Computed values

[r2SCAN] Cu1 F6 K2 Zn1 (space group P4/mmm, #123): mean atomic volume = 13.1 Å3/atom